Computed values

a free-standing (001) film of 8 cation layers cut from polar orthorhombic (Pca21) Hf0.5Zr0.5O2, polar axis c, Hf and Zr in alternate planes, bare, faces named by its polarization as cut / r²SCAN+rVV10 (remark: not checked against measurements; the film left that phase as it relaxed, and what it became depends on the search) / mean bond length in cation layer 7 (counted from the polarization's positive face): 2.095 Å / mean bond length in cation layer 8 (counted from the polarization's positive face): 2.040 Å
a free-standing (001) film of 12 cation layers cut from polar orthorhombic (Pca21) HfO2, polar axis c, with 1 × (F⁻ added on the positive face and O replaced by F on the negative face) per 26 Å² cell / r²SCAN+rVV10 (remark: not checked against measurements) / mean bond length in cation layer 7 (counted from the polarization's positive face): 2.131 Å / mean bond length in cation layer 8 (counted from the polarization's positive face): 2.131 Å / mean bond length in cation layer 9 (counted from the polarization's positive face): 2.131 Å / mean bond length in cation layer 10 (counted from the polarization's positive face): 2.132 Å / mean bond length in cation layer 11 (counted from the polarization's positive face): 2.133 Å / mean bond length in cation layer 12 (counted from the polarization's positive face): 2.086 Å
isolated slab with 8 metal-atom layers built from bulk ferroelectric Pca21 ZrO₂ in the (101) orientation, polar axis c, in-plane lattice relaxed, with areas as cut, with 1 × (OH⁻ added on the positive face and H⁺ added on the negative face) per 37 Å² cell / r²SCAN+rVV10 (remark: not checked against measurements) / mean bond length in cation layer 7 (counted from the polarization's positive face): 2.130 Å / mean bond length in cation layer 8 (counted from the polarization's positive face): 2.076 Å
substrate-free GeO₂ film (tetragonal rutile, P42/mnm) with (001) orientation and 13 layers of cations, pristine surface / r²SCAN+rVV10 (remark: not checked against measurements) / mean bond length in cation layer 7 (counted from the surface, mean of both faces): 1.886 Å